Computed values

With PBE, we obtain for CNTaZr(11$\bar{2}$0) [P3m1, No. 156] (7.9 Å thin film) an average distance from each atom to its closest neighbor of 2.143 Å, a z$_{max}$ − z$_{min}$ of the slab's atomic positions of 6.424 Å and a smallest interatomic separation of 2.051 Å.
With LDA, we obtain for Ni$_{3}$Sn$_{4}$(001) [C2/m, No. 12] (14.9 Å thin film) an average distance from each atom to its closest neighbor of 2.524 Å, a z$_{max}$ − z$_{min}$ of the slab's atomic positions of 13.01 Å and a smallest interatomic separation of 2.436 Å.
With PBEsol, we obtain for Si$_{2}$TiZr(100) [Pmn2$_{1}$, No. 31] (5.5 Å thin film) an average distance from each atom to its closest neighbor of 2.487 Å, a z$_{max}$ − z$_{min}$ of the slab's atomic positions of 3.891 Å and a smallest interatomic separation of 2.387 Å.
With PBEsol, we obtain for B31 GeRh(001) (16.1 Å thin film) an average distance from each atom to its closest neighbor of 2.445 Å, a z$_{max}$ − z$_{min}$ of the slab's atomic positions of 14.98 Å and a smallest interatomic separation of 2.422 Å.
Calculations on the (110) surface of ZrCoBi [F-43m] (8.7 Å film) with PBEsol yield an average distance from each atom to its closest neighbor of 2.527 Å, a z$_{max}$ − z$_{min}$ of the slab's atomic positions of 7.034 Å and a smallest interatomic separation of 2.387 Å.
With LDA, we obtain for HfO$_{6}$Sr$_{2}$Ti(100) [I4/m, No. 87] (11.1 Å thin film) an average distance from each atom to its closest neighbor of 2.026 Å, a z$_{max}$ − z$_{min}$ of the slab's atomic positions of 10.26 Å and a smallest interatomic separation of 1.753 Å.
Calculations on CuZn(10$\bar{1}$0) [R$\bar{3}$m, No. 166] (5.3 Å thin film) with PBEsol yield an average distance from each atom to its closest neighbor of 2.477 Å, a z$_{max}$ − z$_{min}$ of the slab's atomic positions of 4.515 Å and a smallest interatomic separation of 2.438 Å.
With r2SCAN, we obtain for the (001) surface of alpha-cristobalite GeO2 [P41212] (18.0 Å film) an average distance from each atom to its closest neighbor of 1.728 Å, a z$_{max}$ − z$_{min}$ of the slab's atomic positions of 17.04 Å and a smallest interatomic separation of 1.623 Å.
With PBEsol, we obtain for Al$_{2}$CoNi(110) [P4/mmm, No. 123] (8.0 Å thin film) an average distance from each atom to its closest neighbor of 2.416 Å, a z$_{max}$ − z$_{min}$ of the slab's atomic positions of 6.204 Å and a smallest interatomic separation of 2.373 Å.
With PBEsol, we obtain for the (11-20) surface of Ti4C3N [R-3m] (6.0 Å film) an average distance from each atom to its closest neighbor of 1.996 Å, a z$_{max}$ − z$_{min}$ of the slab's atomic positions of 4.502 Å and a smallest interatomic separation of 1.968 Å.
With PBE, we obtain for HfO$_{4}$Sn(010) [Cmmm, No. 65] (10.3 Å thin film) an average distance from each atom to its closest neighbor of 2.035 Å, a z$_{max}$ − z$_{min}$ of the slab's atomic positions of 9.610 Å and a smallest interatomic separation of 1.984 Å.
With PBE, we obtain for Al$_{4}$As$_{3}$Sb(11$\bar{2}$0) [R3m, No. 160] (6.2 Å thin film) an average distance from each atom to its closest neighbor of 2.495 Å, a z$_{max}$ − z$_{min}$ of the slab's atomic positions of 5.015 Å and a smallest interatomic separation of 2.448 Å.